Q: What does LAK on r2SCAN geometries give for an O atom (bonded to 1 In, 1 Ga and 1 Zn; 3.84 Å from the defect) at an O vacancy (charge +2; the missing O was bonded to 1 In, 1 Ga and 1 Zn; nearest metals Zn at 1.7 Å, Ga at 2.0 Å, In at 2.3 Å, Ga at 2.6 Å and Ga at 2.8 Å) in amorphous In-Ga-Zn oxide (In:Ga:Zn = 1:3:2) (remark: such values missed their lab check; a learned potential made the glass)?
A: The ¹⁷O quadrupole coupling C_Q (eQV_zz/h) is 5.56 MHz.

Q: What does transition-state theory on r2SCAN+rVV10 give for the reaction RuO4 → RuO3* + O* at a full inhibitor layer of iodoethane (bound by EtI → C2H5* + I*; 2.7 per nm²), less one molecule per cell, on bare copper(111) (1.48 nm² surface unit cell, gas-phase pressure of 10 Pa) (remark: not checked against measurements; with estimated vibrations)?
A: The Arrhenius activation energy of the reaction from the adsorbed state at 250 °C is 0.73 eV, the log10(A / s⁻¹) for the reaction from the adsorbed state at 250 °C is 13.2, the log10[k(250 °C)/s⁻¹] for the adsorbed precursor state reacting is 6.2, the log10(k_rev/s⁻¹) at 250 °C is 10.6 and the log10 of the forward rate per site in s⁻¹ at 250 °C, ignoring the reverse reaction is 4.2.

Task: estimate the CCSD(T)//ωB97X-D3(BJ) result for gaseous RuF2(OH) (name: difluoro(hydroxo)ruthenium) (remark: not checked against measurements).
Answer: adiabatic ionization energy (AIE) 9.75 eV and vertical electron affinity 2.19 eV

Task: estimate the ωB97M-V/SMD//B3LYP-D4 result for the third transition state in the aqueous cleavage of the Si-Ge bond of SiH2F-GeH3 (a cluster model of SiGe) by water (3 further explicit waters, in pure water, associative path; at this point: 2 H transfers).
Answer: net atomic charge of the silicon centre from intrinsic atomic orbitals 1.42 e and IAO-derived partial atomic charge on the Ge being displaced -0.14 e

Q: What does transition-state theory on rev-vdW-DF2//r2SCAN+rVV10 give for the reaction O-H* + Hf(NMe2)4 → O-Hf(NMe2)3* + HNMe2 (Hf(NMe2)4 = tetrakis(dimethylamido)hafnium) at a full inhibitor layer of (3-aminopropyl)triethoxysilane (bound by APTES + H* → SiC7H18NO2* + C2H6O; 1.4 per nm²), less one molecule per cell, on amorphous SiO2 with 4.1 OH per nm² (1.45 nm² cell, gas at 10 Pa) (remark: not checked against measurements; from a constrained structure, not a true saddle; one patch of a glass that a learned potential made; the slab has a lower form; with estimated vibrations)?
A: The log10 of the net rate per site in s⁻¹ at 150 °C, for this reaction in the absence of competing ones is 4.1, the log10 of the net rate per site in s⁻¹ at 250 °C, for this reaction in the absence of competing ones is 3.2 and the log10 of the net rate per site in s⁻¹ at 350 °C, for this reaction in the absence of competing ones is 1.9.

Q: What does r2SCAN+rVV10 give for atomic F adsorbed on chlorinated monoclinic HfO2(-111), with 2.3 terminal Cl and 6.9 bridging Cl per nm² (coverage 0.76 per nm²)?
A: The closest bonding distance of adsorbate F to surface Hf is 2.14 Å.

Task: estimate the ωB97X-D3(BJ) result for gaseous CF2ClI (name: chlorodifluoroiodomethane).
Answer: centre-to-ligand C–F distance 1.337 Å, C–Cl distance 1.756 Å, C–I distance 2.132 Å, θ(Cl–C–F) 109 deg, θ(Cl–C–I) 112 deg and F–C–F angle 108 deg

Q: What does HSE06 (relaxed in HSE06) give for interstitial O in amorphous In-Ga oxide (In:Ga = 1:5) (at a site where it rests at charge 0 as a peroxide ion, with O bonded to Ga at 1.93 Å, Ga at 2.01 Å, and O bonded to Ga at 1.94 Å, Ga at 2.18 Å) (remark: a learned potential made the glass; not checked against measurements, and a related check on crystals missed; one site in one model)?
A: The trap depth Ec − Et (0/1-) is 0.94 eV, the trap depth Ec − Et (1-/2-) is 1.93 eV, the trap level Et − Ev (0/2-) is 1.78 eV, the trap level Et − Ev (0/1-) is 2.28 eV and the trap level Et − Ev (1-/2-) is 1.28 eV.

Q: What does HSE06 on r2SCAN geometries give for an O atom (neighbours Ga at 1.84 Å (which has 4 O), In at 2.08 Å (6 O), In at 2.10 Å (5 O); 2.47 Å from the defect) at an O vacancy (charge 0; the missing O was bonded to 3 In and 1 Ga; nearest metals Ga at 1.7 Å, In at 2.0 Å, In at 2.5 Å, In at 2.7 Å and In at 3.2 Å) in amorphous In-Ga mixed oxide with a molar In-to-Ga ratio of 1:1 (remark: such values missed their lab check; a learned potential made the glass; it may ionize in a larger cell)?
A: The ¹⁷O quadrupole coupling C_Q (eQV_zz/h) is 5.52 MHz and the asymmetry parameter of the nuclear quadrupole interaction is 0.21.

Task: estimate the rev-vdW-DF2 result for the transition-state structure for H diffusing into RhAl(110) (Al/Rh termination) (H coverage 1.3 atoms/nm², between the most stable surface site and the most stable subsurface site up to 2.15 Å deep).
Answer: h_H above the clean-surface top atomic plane -0.24 Å, shortest H–Rh distance 1.68 Å, shortest H–Al distance 1.82 Å and q_Bader(H) -0.56 e

Task: estimate the rev-vdW-DF2 result for *MoO2F2 + *Al → *MoO2F + *AlF on Mo(110) (remark: this method puts whole depositions too far uphill).
Answer: surface reaction energy ΔE, each adsorbate in its own cell -0.93 eV

Task: estimate the detailed balance with unit sticking on r2SCAN+rVV10//rev-vdW-DF2 result for TaCl5 adsorbed on Al-terminated Al3Ta(110) (remark: the same calculation in rev-vdW-DF2 missed its lab check on binding energies).
Answer: desorption rate constant at 200 °C, log10(k/s⁻¹) -9.1, desorption rate constant at 300 °C, log10(k/s⁻¹) -4.5 and desorption rate constant at 400 °C, log10(k/s⁻¹) -1.4

Task: estimate the r2SCAN+rVV10//rev-vdW-DF2 result for an adlayer of N(CH3)2 on Si-terminated C54-TiSi2(111) (1.36 nm² cell) (remark: not checked against measurements).
Answer: ΔEf per adsorbate at θ = 0.7 nm⁻² (ref. CH4(g), NH3(g), H2(g)) 1.14 eV, ΔEf per adsorbate at θ = 2.2 nm⁻² (ref. CH4(g), NH3(g), H2(g)) 1.12 eV, ΔEf per adsorbate at θ = 2.9 nm⁻² (ref. CH4(g), NH3(g), H2(g)) 1.20 eV, ΔEf per adsorbate at θ = 3.7 nm⁻² (ref. CH4(g), NH3(g), H2(g)) 1.28 eV and ΔEf per adsorbate at θ = 5.1 nm⁻² (ref. CH4(g), NH3(g), H2(g)) 1.53 eV

Q: What does HISS give for a Si vacancy near the interface of coherently strained Si0.75Ge0.25 on a Si(001) substrate (2.1 Å into the Si0.75Ge0.25 from interface 1, at a site bonded to 4 Si, Fermi level at the VBM of Si0.75Ge0.25, against Si) (remark: one site in one model; not checked against measurements)?
A: The defect formation energy in charge state -1 is 5.27 eV and the defect formation energy in charge state -2 is 6.22 eV.

Task: estimate the optB88-vdW//r2SCAN+rVV10 result for bis(cyclopentadienyl)dimethylhafnium adsorbed on a full inhibitor layer of ethanol (bound by EtOH → C2H5O* + ½ H2; 6.7 per nm²), less one molecule per cell, on bare W(110) (1.48 nm² cell) (remark: not checked against measurements; the reference layer relaxed to a lower form).
Answer: non-dissociative adsorption energy (negative if bound) -0.80 eV

Q: What does DFT-r2SCAN give for a Zn atom (bonded to 4 O at 1.96 to 2.00 Å) in amorphous InGaZnO4 of low density (5.24 g/cm³) (defect-free, quenched sample 2) (remark: such values missed their lab check; a learned potential made the glass)?
A: The ⁶⁷Zn quadrupole coupling constant (C_Q) is 26.1 MHz and the asymmetry parameter of the nuclear quadrupole interaction is 0.48.